DFT results

tetragonal Ba2TaSnO6 in P4/mmm, 1/1 SL; DFT-PBE (remark: doubtful: it includes the strain energy of another functional's geometry); energy of formation -2.52 eV per atom
trigonal BAlSb2 in P3m1; DFT (LDA); energy of formation 0.30 eV per atom